Calculated properties

CsMgAuSe2 (space group Cmme) was studied in PBE0, where its computed band gap equals 3.8 eV.